* PdSO4 (C2/c): r2SCAN energy above hull 9 meV/atom, cohesive energy 4.13 eV/atom, density 3.94 g/cm³
* Sb2Se3 (Fdd2): r2SCAN+rVV10 energy above hull 107 meV/atom, cohesive energy 2.92 eV/atom, density 5.61 g/cm³, formation energy with spin-orbit coupling -0.174 eV/atom [experiment: Sb2Se3 (Pnma): cohesive energy = 2.82 eV per atom (heats of formation), density = 5.81 g/cm³ (300 K); Sb2Se3 (orthorhombic, Pnma): formation enthalpy = -127.6 kJ/mol (298 K)]
* BaAl(BO3)F2 (P63/m): r2SCAN energy above hull 0.0 meV/atom, cohesive energy 6.21 eV/atom, density 4.47 g/cm³
* monoclinic Ag(BF4)F (#15): r2SCAN energy above hull 9 meV/atom, cohesive energy 4.24 eV/atom, density 3.77 g/cm³
* rhombohedral yttrium orthoaluminate (YAlO3) (#167): r2SCAN energy above hull 26 meV/atom, cohesive energy 6.86 eV/atom, density 5.39 g/cm³ [experiment: YAlO3 (perovskite, Pnma): density = 5.35 g/cm³ (from unit-cell volume)]
* Na2MoO4 (Fd-3m): r2SCAN energy above hull 0.0 meV/atom, cohesive energy 4.97 eV/atom, density 3.67 g/cm³ [experiment: density = 3.6 g/cm³ (cubic, H1_1 type)]
* monoclinic Fe2O2(TeO3) (#14): r2SCAN+U energy above hull 1 meV/atom, density 5.25 g/cm³, formation energy with spin-orbit coupling -1.491 eV/atom
* monoclinic Sr2YMoO6 (#12): r2SCAN+U energy above hull 0.0 meV/atom, density 5.42 g/cm³
* rhombohedral Sc3IrO6 (#148): r2SCAN energy above hull 74 meV/atom, cohesive energy 6.66 eV/atom, density 5.99 g/cm³, formation energy with spin-orbit coupling -3.039 eV/atom
* orthorhombic MgSn2O5 (#63): r2SCAN energy above hull 57 meV/atom, cohesive energy 4.90 eV/atom, density 5.46 g/cm³, formation energy with spin-orbit coupling -2.087 eV/atom
* hexagonal Sr3CoN3 (#176): r2SCAN energy above hull 0.0 meV/atom, cohesive energy 4.20 eV/atom, density 4.56 g/cm³
* Li2PO2N (Cmc21): r2SCAN energy above hull 0.0 meV/atom, cohesive energy 4.89 eV/atom, density 2.65 g/cm³